DFT results

inward diffusion of O at the Al/Sc-terminated Al3Sc(111) surface, the most weakly bound atom of an adsorbed layer of 10.3 O atoms/nm² (9 per cell), with the others left on the surface, from its most stable site on the surface to that up to 2.15 Å deep by r²SCAN+rVV10 on rescaled rev-vdW-DF2 geometries (remark: not checked against measurements; the layer reconstructs the surface, and other reconstructions may be lower) -> overall activation barrier Ea (not ZPE-corrected) 1.68 eV
gaseous SbBr2(NH2)⁻, doublet, anion of: amidodibromoantimony by ωB97X-D3(BJ) -> charge on the Sb atom from Hirshfeld population analysis (HPA) 0.15 e, Hirshfeld charge per Br atom -0.47 e, sum of Hirshfeld atomic charges in the amido ligand -0.20 e, Hirshfeld spin population on the Sb atom 0.80, Hirshfeld spin density on each bromine atom 0.04, Hirshfeld spin population on the NH2 ligand 0.11
H3PO4-assisted hydrolysis of the Si–N bond of SiH-NH at a corner of the Si4(NH)6 cage (silicon nitride cluster model, other corners H-terminated) in aqueous solution, 3 added explicit waters, c(etchant) = 1 mol/L, along the associative path by r²SCAN-D4/SMD//B3LYP-D4 (remark: this method missed its lab check) -> Gibbs free energy of the reactant complex relative to the separated reactants at 25 °C -7.0 kJ/mol, free energy ΔG of the reaction intermediate referenced to infinitely separated reactants (adduct, 25 °C) -16.9 kJ/mol, G_rel of the product complex (25 °C, reference: infinitely separated reactants) -130.0 kJ/mol
the aqueous reaction CH3C(O)OOH + SiH(OH)(NH2)(SiH3) → CH3COOH + Si(OH)2(NH2)(SiH3), undissociated molecules at 1 mol/L in pure water, no explicit solvent by r²SCAN-D4/SMD//B3LYP-D4 (remark: checked against only a few measurements) -> G(products) − G(reactants) at 25 °C -436.1 kJ/mol
rhodium silicide (P213, no. 198), free-standing [111] nanowire (d = 0.45 nm), Rh5Si5 per period, 10 atoms in total by PBEsol on rescaled r²SCAN geometries (remark: partly reconstructed from the ideal cut) -> DOS at EF 0.514 states/(eV atom)
beta-Si3N4 (P63/m), Al on Si's site next to a vacancy of N, in its lowest form at each charge by r²SCAN (remark: the supercell may bias an open shell's anisotropy; not checked against measurements) -> formation energy shift per percent of tensile biaxial (001) strain, q = -1, at EF = EV -35 meV/%, dE_f/dε for uniaxial stress ∥ [100] (ε > 0 in tension, q = -1, EF = E_VBM, min. over orientations) -110 meV/%, maximum strain derivative of the defect formation energy over orientations, uniaxial tension along [100], charge state -1, Fermi level at the VBM 44 meV/%
Al(CH3CH(CH2)CH3)I* → AlI* + CH3CH(CH2)CH3* on the Al-terminated Al3Ti(110) surface by harmonic transition-state theory on r²SCAN+rVV10//rev-vdW-DF2 (remark: the same calculation in rev-vdW-DF2 missed its lab check on barriers) -> log10 of the rate constant of the forward reaction in s⁻¹ at 200 °C 6.9, log10 of the rate constant of the forward reaction in s⁻¹ at 300 °C 7.8, log10 of the rate constant of the forward reaction in s⁻¹ at 400 °C 8.5, base-10 logarithm of the per-site reverse rate constant in s⁻¹ at 300 °C and unit coverages 12.4
Tc–Au pair (neutral atoms, isolated), lowest-lying state found, unrestricted orbitals by scalar-relativistic MP2 (remark: unlike r2SCAN's) -> net number of unpaired electrons at 1.5 Å 2, net number of unpaired electrons at 1.6 Å 2
gas-phase ion-pair formation e⁻ + Hdmap → (CH3)2NCH2C(CH3)OH⁺ (rearranged) + H⁻ + e⁻, parent molecule: 1-dimethylamino-2-propanol by ωB97M-V//ωB97X-D3(BJ) (remark: not checked against measurements) -> thermodynamic threshold energy at 0 K 7.97 eV
gallium(III) arsenide, Mg_i diffusion, path: the lowest for long-range travel, charge +2 by GGA-PBEsol -> migration barrier Em 0.78 eV
Lu-doped wurtzite GaN with Lu on 8.33% of cation sites, (0001) film, in-plane biaxial strain -2%, a single quasi-random Ga44Lu4N48 configuration by r²SCAN (remark: not checked against measurements) -> static k value perpendicular to the c-axis at fixed strain 9.42, static dielectric constant parallel to c at constant strain, ε∥^S 10.80
Si-substituted wurtzite GaN (cation-site fraction 12.5%) with compensating cation vacancies (cation-site fraction 4.17%), single-domain, fully relaxed Ga40Si6N48 supercell, one special quasi-random structure by GGA-PBEsol (remark: not checked against measurements) -> stiffness tensor element c11 330 GPa, stiffness tensor element c12 120 GPa, stiffness tensor element c13 87 GPa, stiffness tensor element c33 361 GPa, stiffness tensor element c44 89 GPa
free-standing (100) slab of polar orthorhombic (Pca21) ZrO2 with 4 cation layers, polar axis [001], F-substituted surfaces, 2 O per 26 Å² on each face exchanged for 2 F apiece by r²SCAN+rVV10 (remark: not checked against measurements) -> cation layer 1–2 spacing (surface layer = 1, avg. of both sides) 2.661 angstrom, cation layer 2–3 spacing (surface layer = 1, avg. of both sides) 2.634 angstrom
wurtzite GaN in which Mg replaces 12.5% of the cations and 4.17% of the N sites are left vacant for charge compensation, σ = 0, single SQS configuration, Ga42Mg6N46 by r²SCAN+rVV10 (remark: not checked against measurements) -> thickness-extensional coupling factor squared, k_t² 3.3 %
2H-MoS2:Ta (P63/mmc, 12.5% Mo-site substitution, [Ta] = 2.3×10²¹ cm⁻³), neutral dopants periodically arranged in the layered bulk, cell fixed to the undoped r2SCAN+rVV10 one, spin-orbit interaction omitted by r²SCAN on r²SCAN+rVV10 geometries (remark: not checked against measurements) -> change in VBM energy due to doping, with the host atom cores as reference 0.231 eV, Bloch character retained by the valence band edge 91 %, Ta-projected weight of the valence-band edge 8.4 %, dopant-induced CB edge shift (host-core reference) 0.100 eV, Bloch character retained by the conduction band edge 89 %, Ta contribution to the conduction band minimum 1.3 %
gas-phase dissociative ionization e⁻ + SiMe3(NHMe) → SiMe3⁺ + NHMe + 2 e⁻ by r²SCAN-D4//ωB97X-D3(BJ) (remark: not checked against measurements) -> thermodynamic threshold energy at 0 K 10.29 eV